Simulation summary

With isotropic Eliashberg theory in r2SCAN, we obtain for Mg₃TiNi₂ (space group Fd3̄m) a r2SCAN superconducting transition temperature from isotropic Eliashberg theory including any spin-orbit correction of 0.0 K.